| crystal | system | functional | remark | result |
|---|---|---|---|---|
| reaction SiH3-H + OH⁻ in water with N(CH3)4⁺, breaking the Si-H bond | 1 M pre-complexed etchant, +3 explicit H2O, associative route | ωB97M-V/C-PCM//B3LYP-D4 | this method missed its lab check; rough, as its top isn't a saddle | ΔG‡ at 25 °C (maximum rise in G from the reactants or any prior minimum) 48.4 kJ mol⁻¹; log10 k (Eyring, per bond, k in s⁻¹, 25 °C, 1 M preassociated etchant) 4.3 |
| (101) surface of α-cristobalite SiO2 with a single-silanol density of 4.9 nm⁻² | N atom (in C10H31N5Ta; bonded to H, 2 C and Ta) of reacted Ta(NMe2)5 (turned into C10H31N5Ta (with H from the slab, on O)), surface coverage 0.61 nm⁻² | HSE06 ΔSCF on r²SCAN+rVV10 geometries | not checked against measurements; other products may be lower | N 1s BE shift, ref. N bonded to 2 C and Ta in gaseous Ta(NMe2)5, averaged over 5 such atoms 2.27 eV |
| amorphous Ga-Zn oxide (Ga:Zn = 5:1) | Ga atom (bonded to 4 O; 2.82 Å from the defect) at interstitial H (charge -1; as H on metal; nearest metals Zn at 1.6 Å, Ga at 1.8 Å, Ga at 2.7 Å, Ga at 2.8 Å and Ga at 2.8 Å) | LAK on r²SCAN geometries | such values missed their lab check; a learned potential made the glass; usually not the lowest form at this charge | C_Q(⁷¹Ga) 11.0 MHz |
| amorphous indium zinc oxide with an atomic In:Zn ratio of 1:3 | Zn atom (bonded to 4 O; 3.07 Å from the defect) at an O vacancy (charge 0; the missing O was bonded to 1 In and 3 Zn; nearest metals Zn at 1.6 Å, Zn at 1.8 Å, Zn at 1.8 Å, In at 2.6 Å and Zn at 3.1 Å) | r2SCAN | such values missed their lab check; a learned potential made the glass; the sign means little, as η is near 1 | zinc-67 quadrupolar coupling C_Q 24.1 MHz; quadrupole asymmetry parameter η 0.90 |
| one Sn atom on free-standing monolayer 1H-WSe2 with two neighbouring empty Se columns | - | HSE06+rVV10 on r²SCAN+rVV10 geometries | not checked against measurements; leaving the opening costs more | barrier to cross the sheet from its landing position 1.21 eV; permeation barrier across the sheet, referenced to the lowest-energy site 1.33 eV |
| amorphous InGaZnO4 surface with 6.9 OH groups per nm² | band of the O-H stretch of OH bonded to Ga and Si (one mode per cell) at the reacting site after the step O-SiH2(NHtBu)* + H2O → O-SiH2(OH)* + tBuNH2 (earlier: SiH2(NHtBu)2 binds at O-H and loses NHtBu as tBuNH2), slab model with a cell area of 1.2 nm² | r²SCAN+rVV10 | such values missed their lab check in r2SCAN+rVV10; one small patch, and a learned potential made the glass; the product may have lower forms | harmonic frequency 3686 cm^-1; fundamental frequency in the Morse oscillator model 3491 cm^-1; harmonic wavenumber after deuteration (H → D) 2684 cm^-1 |
| amorphous indium zinc oxide with an atomic In:Zn ratio of 1:1 | In atom (bonded to 5 O; to 6 O without the defect; 2.22 Å from the defect) at an O vacancy (charge +2; the missing O was bonded to 2 In and 2 Zn; nearest metals In at 2.1 Å, In at 2.2 Å, Zn at 2.4 Å, Zn at 2.7 Å and Zn at 3.3 Å) | r2SCAN | not checked against measurements; a learned potential made the glass; without the cell's charged background, about 0.2 eV higher per unit of positive charge; with the core hole its sign may differ | In 1s binding energy shift in the initial-state approximation, relative to the In mean in the pristine film 0.13 eV; initial-state chemical shift of the In 1s XPS binding energy from the same atom's defect-free value 0.54 eV |
| Si(100)-(2×1) with every dimer capped by one OH and one H, the OH groups aligned on one side of the row | N atom (in a molecule with no bond to the surface; bonded to 2 C; accepting an H bond from O) of intact adsorbed imidazole, surface coverage 0.85 nm⁻² | PBEsol ΔSCF on r²SCAN+rVV10 geometries | not checked against measurements; the surface is metastable, as it has a lower form | core-level N 1s binding-energy shift (relative to N bonded to 2 C in gaseous imidazole) -0.16 eV |
| amorphous In-Ga-Zn oxide (In:Ga:Zn = 5:1:3) | O atom (bonded to 2 In and 1 Zn; 2.51 Å from the defect) at interstitial H (charge -1; as H on metal; nearest metals In at 1.8 Å, In at 1.9 Å, Zn at 2.7 Å, Zn at 3.4 Å and In at 3.4 Å) | HSE06 on r²SCAN geometries | such values missed their lab check; a learned potential made the glass; usually not the lowest form at this charge; includes a lasting rearrangement of the glass | oxygen-17 quadrupolar coupling C_Q 5.34 MHz |
| Zn2SnO4 (P4122) with Ta on 12.5% of the Sn sites (1.5×10²¹ cm⁻³) | periodic array of neutral dopants, at the undoped r2SCAN lattice, no spin-orbit coupling | LAK on r²SCAN geometries | the same calculation in HSE06 missed its lab check | conductivity effective mass along c (pristine host, rigid-band model, same electron density) 0.460 mₑ; m*_opt ⊥ c (undoped host, rigid bands, same n) 0.470 mₑ |
| a Ga dangling bond (backed by three N) with added F near the interface of Si3N4 on the polar faces of Al0.25Ga0.75N | 0.6 Å into the Al0.25Ga0.75N from interface 1, the metal face, (0001), of Al0.25Ga0.75N against Si3N4 | r2SCAN | one site in one model; a metastable level in HSE06; the glass itself may hold the carrier; a lower structure may be missing; the passivant also bonds to other atoms; the carrier is trapped on other atoms nearby; the same calculation in HSE06 missed its lab check | trap energy ET − EV for the +1/0 transition, with respect to the Al0.25Ga0.75N valence band 0.51 eV |
| the aqueous cleavage of the Si-Cl bond of Si(SiH3)3-Cl (a cluster model of silicon after a halogen's etch) by HF2⁻ | 2 further explicit waters, etchant at 1 mol/L, associative path | LC-ωPBE-D3(BJ)/SMD//B3LYP-D4 | this method missed its lab check | ΔG of the reactant complex vs. separated reactants (25 °C) 23.7 kJ mol⁻¹; free energy of the adduct intermediate relative to the isolated reactants at 25 °C -0.8 kJ mol⁻¹; Gibbs energy ΔG of the post-reactive complex relative to the reactants at infinite separation (25 °C) -12.5 kJ mol⁻¹ |
| amorphous Al2O3 surface with F at an areal density of 7.2 atoms/nm² | surface O atom (bonded to 3 Al; 2.4 Å below the adsorbate-free surface's top heavy atom) beside intact adsorbed MgCp2, surface coverage 0.90 nm⁻² | HSE06 ΔSCF on r²SCAN+rVV10 geometries | its lab check passed, but had no case like this; one small patch, and a learned potential made the glass; the surface is metastable, as it has a lower form; partly dissociated, with a bond stretched by over 18%; a bond of the surface opens | O 1s BE (vs. E_vac of the adsorbate-free surface, one-point calibration to experiment) 537.71 eV; O 1s binding energy shift relative to the substrate peak 0.00 eV |
| monolayer of SnS-type SnSiTe2 whose upper sublayer holds Si and Te and whose lower sublayer holds Sn and Te | polar distortion along zigzag, clamped to the polar-phase lattice constants | LDA | not checked against measurements | relative energy E_rel with the polar configuration as reference 33.18 meV per 4-atom cell |
| monoclinic ZrO2 | (Ca_Zr + Ti_Zr) complex, charge -1, spin 1/2, about C1 symmetry, nucleus: Zr with 7 O at 2.05 to 2.22 Å, 2.2 Å from the atom with the most spin | HSE06 | this charge is never the stable one; the isotropic part lacks core polarization | ⁹¹Zr dipolar hyperfine term T (A∥ = a_iso + 2T) 0.36 MHz |
| clean (110) surface of tungsten | band of the Mo-Cl stretch of Cl bonded to Mo and W (one mode per cell) at the reacting site after the step MoCl4* → MoCl3* + Cl* (earlier: MoCl5 dissociates at its bond to Cl), slab model with a cell area of 1.1 nm² | r²SCAN+rVV10 | such values missed their lab check in r2SCAN+rVV10; the product may have lower forms | harmonic frequency 319 cm^-1 |